DFT results

compound	system	functional	remark	defect transition level (-1/-2) above E_V of GaAs [eV]	defect transition level (-2/-3) above E_V of GaAs [eV]
arsenic vacancy (V_As) in the vicinity of the HfO2/GaAs(110) interface	distance into GaAs from interface 1 of 7.1 Å, interface 1 being the upper (110) face of GaAs against HfO2, neighbours 4 Ga	HISS	one site in one model; a metastable level in HSE06; the defect moves or rebonds away from this site; the same calculation in HSE06 missed its lab check	1.47	0.75